Calculated properties

1. gaseous MoO2Cl(NH2)⁺, doublet, cation of: amidochlorodioxomolybdenum: ωB97X-D3(BJ) bond angle ∠(O–Mo–O) 107 deg
2. gaseous MoO2F2⁺, doublet, cation of: difluorodioxomolybdenum: ωB97X-D3(BJ) bond angle ∠(O–Mo–O) 99 deg
3. gaseous MoO2ClI, name: chloroiododioxomolybdenum: ωB97X-D3(BJ) bond angle ∠(O–Mo–O) 107 deg